Crystal	System	Method	Remark	Smallest-magnitude principal value of the ¹³C hyperfine tensor [MHz]	Principal ¹³C hyperfine coupling constant of intermediate magnitude [MHz]	Principal ¹³C hyperfine coupling constant of largest magnitude [MHz]	Core-polarization correction to the ¹³C Fermi-contact hyperfine coupling [MHz]
4H-SiC	pair made of Cl on the C site and Ti on the Si site, 4H polytype, charge 0, spin 1/2, on the quasi-cubic site of C and the quasi-cubic site of Si, about Cs symmetry, nucleus: C with 3 Si at 1.83 to 1.84 Å and 1 Ti at 2.03 Å, 2.03 Å from the atom with the most spin, mean of 2 alike	HSE06	the ground state is unsure	-3.79	-9.67	-12.0	-0.87